{"compound": "Ta14Te11Se15", "space_group": "R3, No. 146", "method": "r2SCAN", "ΔEf [eV/atom]": -0.69}